First-principles data

formula & symmetry & case & method & remark & result \\
\hline
4H-SiC & - & Pd on the C site, 4H phase, 1×10²⁰ cm⁻³ defects on C h sites, charge state +2, without free-carrier scattering & PBEsol (partly with r2SCAN force constants) + T-matrix and Boltzmann transport & the same calculation in r2SCAN missed its lab check on dopants that give free carriers; the defect's scattering is probably a little low; from a small supercell, whose images affect the defect strongly & mean phonon-defect scattering rate τ⁻¹ at 2 THz from the force-constant perturbation V$_{K}$ alone 1.4 ns⁻¹; mean phonon-defect scattering rate τ⁻¹ at 3 THz from the force-constant perturbation V$_{K}$ alone 190 ns⁻¹; mean phonon-defect scattering rate τ⁻¹ at 4 THz from the force-constant perturbation V$_{K}$ alone 150 ns⁻¹; mean phonon-defect scattering rate τ⁻¹ at 6 THz from the force-constant perturbation V$_{K}$ alone 30 ns⁻¹; mean phonon-defect scattering rate τ⁻¹ at 8 THz from the force-constant perturbation V$_{K}$ alone 92 ns⁻¹; mean phonon-defect scattering rate τ⁻¹ at 12 THz from the force-constant perturbation V$_{K}$ alone 90 ns⁻¹ \\
GaInZnO$_{4}$ & R3m & Li on the In site, ordered structure, -2 charge state, defect concentration 1×10²⁰ cm⁻³, electron-phonon scattering neglected & HSE06 (partly with r2SCAN force constants) + T-matrix and Boltzmann transport & the same calculation in r2SCAN missed its lab check on dopants that give free carriers; the defect's scattering is probably a little low; the real, disordered material conducts heat much less well; rough, as an atom is too loosely held to be harmonic & mean phonon-defect scattering rate τ⁻¹ at 0.5 THz from the force-constant perturbation V$_{K}$ alone 0.069 ns⁻¹; mean phonon-defect scattering rate τ⁻¹ at 1 THz from the force-constant perturbation V$_{K}$ alone 46 ns⁻¹; mean phonon-defect scattering rate τ⁻¹ at 1.5 THz from the force-constant perturbation V$_{K}$ alone 160 ns⁻¹; mean phonon-defect scattering rate τ⁻¹ at 2 THz from the force-constant perturbation V$_{K}$ alone 16 ns⁻¹; mean phonon-defect scattering rate τ⁻¹ at 3 THz from the force-constant perturbation V$_{K}$ alone 60 ns⁻¹; mean phonon-defect scattering rate τ⁻¹ at 4 THz from the force-constant perturbation V$_{K}$ alone 80 ns⁻¹ \\
α-Ga2O3 & R-3c & Sb on Ga's site, neutral, 1e20 defects/cm³ & r2SCAN + T-matrix and Boltzmann transport & this method missed its lab check & mean phonon-defect scattering rate τ⁻¹ at 1.5 THz from the force-constant perturbation V$_{K}$ alone 0.99 ns⁻¹; mean phonon-defect scattering rate τ⁻¹ at 2 THz from the force-constant perturbation V$_{K}$ alone 3.3 ns⁻¹; mean phonon-defect scattering rate τ⁻¹ at 3 THz from the force-constant perturbation V$_{K}$ alone 25 ns⁻¹; mean phonon-defect scattering rate τ⁻¹ at 4 THz from the force-constant perturbation V$_{K}$ alone 90 ns⁻¹; mean phonon-defect scattering rate τ⁻¹ at 6 THz from the force-constant perturbation V$_{K}$ alone 40 ns⁻¹; mean phonon-defect scattering rate τ⁻¹ at 8 THz from the force-constant perturbation V$_{K}$ alone 88 ns⁻¹ \\
wurtzite GaN & - & As on the Ga site, q = +2, defect density 1×10²⁰ cm⁻³, without phonon-carrier scattering & r2SCAN + T-matrix and Boltzmann transport & this method missed its lab check on dopants that give free carriers; the defect's scattering is probably a little low & mean phonon-defect scattering rate τ⁻¹ at 1 THz from the force-constant perturbation V$_{K}$ alone 0.0071 ns⁻¹; mean phonon-defect scattering rate τ⁻¹ at 1.5 THz from the force-constant perturbation V$_{K}$ alone 0.042 ns⁻¹; mean phonon-defect scattering rate τ⁻¹ at 2 THz from the force-constant perturbation V$_{K}$ alone 0.15 ns⁻¹; mean phonon-defect scattering rate τ⁻¹ at 3 THz from the force-constant perturbation V$_{K}$ alone 1.2 ns⁻¹; mean phonon-defect scattering rate τ⁻¹ at 4 THz from the force-constant perturbation V$_{K}$ alone 7.3 ns⁻¹; mean phonon-defect scattering rate τ⁻¹ at 6 THz from the force-constant perturbation V$_{K}$ alone 36 ns⁻¹ \\